| Compound | Symmetry | System | Theory | Remark | Result |
|---|---|---|---|---|---|
| non-crystalline InGaZnO4 formed by cooling at 270 kelvin per picosecond | - | O atom (neighbours Zn at 1.91 Å (which has 4 O), Ga at 1.97 Å (5 O), In at 2.10 Å (5 O); 3.74 Å from the defect) at an O vacancy holding one H (charge -1; as H on metal; the missing O was bonded to 2 In and 2 Ga; nearest metals Ga at 2.1 Å, In at 2.4 Å, Ga at 2.4 Å, In at 2.8 Å and In at 3.2 Å) | HSE06 ΔSCF on r²SCAN geometries | not checked against measurements; a learned potential made the glass; it may ionize in a larger cell; metals trap two of the electrons, and in HSE06 such forms are almost never as stable as charge +1; includes a lasting rearrangement of the glass; without the cell's charged background, about 0.2 eV higher per unit of positive charge | O 1s core-level binding energy shift relative to the O average in the defect-free film -0.60 eV |
| α-quartz O2Si | P3_221, #154 | substitutional lead on the silicon site, charge 0, atom: O with 1 Si at 1.62 Å and 1 Pb at 2.01 Å, 2.0 Å from the defect | HSE06 ΔSCF on r²SCAN geometries | such values missed their lab check | O 1s binding energy shift with respect to the pristine bulk -0.85 eV |